Simulation summary

Calculations on fluorine incorporated in place of oxygen in an amorphous Ga-Zn-O network (Ga-to-Zn ratio of 5 to 1) (at an O site with original Ga–O bond lengths of 1.83, 1.84 and 1.92 Å) with DD-PBE0 (remark: a learned potential made the glass; not checked against measurements; one site in one model; includes a lasting rearrangement of the glass) yield a Fermi level, counted upwards from the conduction band minimum, at which the ion takes two electrons and parts into a neutral O vacancy and a distant ion (charge +1) of -1.21 eV. With r2SCAN, we obtain for F on O's site in amorphous In-Ga oxide (In:Ga = 1:5) (at an O site originally bonded to Ga at 1.85 Å, Ga at 1.86 Å, In at 2.18 Å) (remark: a learned potential made the glass; not checked against measurements; one site in one model) a Fermi level, counted upwards from the conduction band minimum, at which the ion takes two electrons and parts into a neutral O vacancy and a distant ion (charge +1) of 0.46 eV. With r2SCAN, we obtain for fluorine incorporated in place of oxygen in an amorphous Ga-Zn-O network (Ga-to-Zn ratio of 1 to 5) (on O site, pre-defect bond distances 1.82 Å to Ga and 1.94/2.07/2.11 Å to Zn) (remark: a learned potential made the glass; not checked against measurements; one site in one model) a Fermi level, counted upwards from the conduction band minimum, at which the ion takes two electrons and parts into a neutral O vacancy and a distant ion (charge +1) of 0.54 eV. Calculations on a single F-for-O substitution in an amorphous oxide with cation composition In:Ga:Zn = 1:1:4 (O site, d(O–Ga) = 1.84, 1.88 Å and d(O–Zn) = 2.02, 2.25 Å in the pristine structure) with HISS (remark: a learned potential made the glass; not checked against measurements; one site in one model; includes a lasting rearrangement of the glass) yield a Fermi level, counted upwards from the conduction band minimum, at which the ion takes two electrons and parts into a neutral O vacancy and a distant ion (charge +1) of 0.42 eV. With r2SCAN, we obtain for F on O's site in amorphous In-Ga-Zn oxide (In:Ga:Zn = 3:1:2) (mean over sites) (remark: a learned potential made the glass; not checked against measurements; the sites that gave a value needn't be typical; some of the neutral vacancies are shallow in r2SCAN, and may ionise in a larger cell) a Fermi level, counted upwards from the conduction band minimum, at which the ion takes two electrons and parts into a neutral O vacancy and a distant ion (charge +1) of 0.79 eV. With HISS, we obtain for F on O's site in amorphous InGaZnO4 of low density (5.53 g/cm³) (at an O site originally bonded to Ga at 1.87 Å, In at 2.11 Å, In at 2.24 Å, In at 2.42 Å) (remark: a learned potential made the glass; not checked against measurements; one site in one model; includes a lasting rearrangement of the glass) a Fermi level, counted upwards from the conduction band minimum, at which the ion takes two electrons and parts into a neutral O vacancy and a distant ion (charge +1) of 0.24 eV. With HISS, we obtain for a single Cl-for-O substitution in an amorphous oxide with cation composition In:Ga:Zn = 2:1:1 (site-averaged value) (remark: a learned potential made the glass; not checked against measurements; the sites that gave a value needn't be typical) a Fermi level, counted upwards from the conduction band minimum, at which the ion takes two electrons and parts into a neutral O vacancy and a distant ion (charge +1) of 0.11 eV. With DD-PBE0, we obtain for a single F-for-O substitution in an amorphous oxide with cation composition In:Ga:Zn = 3:2:1 (on O site, pre-defect bond distances 1.97 Å to Ga and 2.12/2.19/2.22 Å to In) (remark: a learned potential made the glass; not checked against measurements; one site in one model) a Fermi level, counted upwards from the conduction band minimum, at which the ion takes two electrons and parts into a neutral O vacancy and a distant ion (charge +1) of 0.39 eV. With r2SCAN, we obtain for chlorine incorporated in place of oxygen in an amorphous In-Zn-O network (In-to-Zn ratio of 1 to 2) (O site, d(O–Zn) = 1.96, 2.03 Å and d(O–In) = 2.06, 2.46 Å in the pristine structure) (remark: a learned potential made the glass; not checked against measurements; one site in one model; includes a lasting rearrangement of the glass) a Fermi level, counted upwards from the conduction band minimum, at which the ion takes two electrons and parts into a neutral O vacancy and a distant ion (charge +1) of 0.76 eV. Calculations on chlorine incorporated in place of oxygen in an amorphous In-Zn-O network (In-to-Zn ratio of 5 to 1) (at an O site with original In–O bond lengths of 2.04, 2.11 and 2.15 Å) with HSE06 (remark: a learned potential made the glass; not checked against measurements; one site in one model) yield a Fermi level, counted upwards from the conduction band minimum, at which the ion takes two electrons and parts into a neutral O vacancy and a distant ion (charge +1) of 0.90 eV.